Calculated properties

[r2SCAN] InRh4Se8 (001) [F-43m], 10.5 Å thick layer: calculated band gap = 0.0 eV